First-principles data

Co2NiSn (P4/mmm, #123) / HSEsol / volume 13.0 Å³/atom
Pb2MgZnS4 (Pmmm, #47) / OFR2 (remark: doubtful: it includes the strain energy of another functional's geometry) / formation energy -0.66 eV/atom
hexagonal close-packed Ru, +0.8% equibiaxial strain in (0001) / PBEsol / density of states within about 0.2 eV of the Fermi level 0.780 states/eV per atom / mean Fermi velocity 6.935 10⁵ m/s / energy relative to the unstrained cell 3.703 meV/atom / mean in-plane stress, positive in tension 5.341 GPa
AlPO4 (P6422, #181) / r2SCAN / lattice constant a 5.115 Å / lattice constant c 11.26 Å / density 2.382 g/cm³ / mean distance to the nearest neighbour 1.554 Å / shortest distance from Al to its first shell of neighbours 1.729 Å / longest distance from Al to its first shell of neighbours 1.729 Å; vs lab value: a = 5.029, c = 11.05 Å (high-quartz, high-temperature form); AlPO4 (berlinite, hexagonal, P3121): density = 2.618 g/cm³ (X-ray)
Y2AlCo3 (R-3m, #166), in the Y2FeCo3 lattice / PBEsol / mean distance to the nearest neighbour 2.592 Å / mean distance from the Al site to its 6 nearest neighbours 2.456 Å
Nb2HfO6 (C2/c, #15) / MACE-MPA-0 (machine-learned potential) / volume 12.5 Å³/atom
BaSrSbCl (R3m, #160) / HSE06 / bulk modulus 22 GPa
LuGaSn2 (P4/nmm, #129) / r2SCAN+D3(BJ) / density of states within about 0.2 eV of the Fermi level 0.361 states/eV per atom
PdPtZnTe6 (P312, #149) / MACE-MPA-0 (machine-learned potential) / formation energy -0.32 eV/atom
Cs3KRb2Se6 (Imm2, #44) / PBEsol / density 3.455 g/cm³ / mean distance to the nearest neighbour 2.934 Å / lattice constant a 7.311 Å / lattice constant b 15.51 Å / lattice constant c 9.175 Å / mean distance from the Se site to its first shell of neighbours 2.396 Å
RhIn3 (P42/mnm, #136) / PBEsol / volume 21.7 Å³/atom
V5Si (Cmmm, #65), -2% equibiaxial strain in (001) / PBEsol / calculated band gap 0.00 eV
ZrMo3S8 (Imm2, #44) / LDA (remark: doubtful: the average over energy may be far from the value at the Fermi level itself, and can even change the other way) / density of states within about 0.4 eV of the Fermi level 0.309 states/eV per atom
cubic CaTiO3 / r2SCAN+rVV10 / formation energy -3.47 eV/atom; vs lab value: CaTiO3 (Pnma): formation enthalpy = -1658.5 kJ/mol (298 K)
Lu2OS2 (P21/c, #14), P = 5 GPa / HSE06 / calculated band gap 3.71 eV
La2LuScO6 (P-6m2, #187) / SevenNet-0 (machine-learned potential) / volume 19.3 Å³/atom
NbW3S5Te3 (P3m1) / r2SCAN+D3(BJ) / formation energy -0.66 eV/atom
γ′-Ni3Al / PBEsol / volume 10.9 Å³/atom
C2H8N4O3 (P21/c, #14) / r2SCAN+D3(BJ) (remark: doubtful) / hole mass (harmonic mean over directions) 5.061 m_e
Mg2Au10AlGa (P-4m2) / SevenNet-0 (machine-learned potential) (remark: without LO-TO splitting) / highest zone-center phonon frequency 217 cm-1
Hf2CSe (P63/mmc), +2.4% biaxial strain in the (0001) plane / LDA / density of states within about 0.2 eV of the Fermi level 0.185 states/eV per atom
K2Ga2As3 (P21/c, #14), +1.5% uniaxial strain parallel to [100] / LDA / mean electron effective mass 0.13 m_e
C12H9NOS2 (P21/c, #14), P = 1 GPa / r2SCAN+D3(BJ) / lowest optical phonon at the zone centre (negative if imaginary) 18.06 cm⁻¹
Ba5SrTi4O14 (Amm2), at 3 GPa / r2SCAN / volume 13.8 Å³/atom
TaPtSe4 (C2/c) / MS-B86bl (remark: doubtful: it includes the strain energy of another functional's geometry) / energy relative to the P-3m1 order with 0% unlike pairs 94.03 meV/atom
K2InBr4Cl (I4mm, #107) / PET-OMat-S (machine-learned potential) / formation energy -1.48 eV/atom
RePd6Au2 (C2/m, #12), +0.5% equibiaxial strain in (010) / PBEsol / density of states within about 0.2 eV of the Fermi level 1.149 states/eV per atom / energy relative to the unstrained cell 0.508 meV/atom / mean in-plane stress, positive in tension 0.992 GPa
Cs2Cu2ZrTe4 (C222, #21) / MS1 / hole mass (harmonic mean over directions) 0.935 m_e
Ga2Al3PAs4 (Imm2, #44) / evGW0@PBEsol / calculated smallest direct gap 2.037 eV
Sr2PdI (P21/m) / PET-OMat-S (machine-learned potential) / bulk modulus 25 GPa
Ag2CdSiSe2Te2 (Cm, #8) / HSE06 / density 5.572 g/cm³ / mean distance to the nearest neighbour 2.497 Å / lattice constant a 12.45 Å / lattice constant b 8.581 Å / lattice constant c 8.584 Å / β of the conventional cell 90.83 °
SrCu2GeS4 (I-42m), on the lattice of CaCu2GeS4 / HSE06 / calculated smallest direct gap 2.762 eV / median energy of the optical transitions 6.955 eV